Simulation summary

Calculations on an In atom (bonded to 4 O; to 5 O without the defect; 3.94 Å from the defect) at interstitial H (charge -1; as H on metal; nearest metals Ga at 1.6 Å, In at 2.2 Å, Zn at 2.6 Å, Zn at 2.7 Å and Ga at 3.6 Å) in amorphous In-Ga-Zn oxide (In:Ga:Zn = 1:1:2) with DFT-r2SCAN (remark: not checked against measurements; a learned potential made the glass; usually not the lowest form at this charge; includes a lasting rearrangement of the glass; without the cell's charged background, about 0.2 eV higher per unit of positive charge; with the core hole its sign may differ) yield an initial-state In 1s binding-energy shift (relative to its element's mean in the defect-free film) of 0.22 eV and an initial-state In 1s binding-energy shift (relative to the same atom without the defect) of 0.06 eV.
With DFT-r2SCAN, we obtain for an In atom (bonded to 6 O; 3.86 Å from the defect) at interstitial H (charge -1; as a hydroxyl; nearest metals In at 2.5 Å, In at 2.5 Å, Zn at 2.9 Å, In at 2.9 Å and Zn at 3.0 Å) in amorphous multicomponent oxide with In, Ga and Zn cations in a mole ratio of 2:1:3 (remark: not checked against measurements; a learned potential made the glass; metals trap two of the electrons, and in HSE06 such forms are almost never as stable as charge +1; includes a lasting rearrangement of the glass; without the cell's charged background, about 0.2 eV higher per unit of positive charge; with the core hole its sign may differ) an initial-state In 1s binding-energy shift (relative to its element's mean in the defect-free film) of 0.15 eV and an initial-state In 1s binding-energy shift (relative to the same atom without the defect) of 0.18 eV.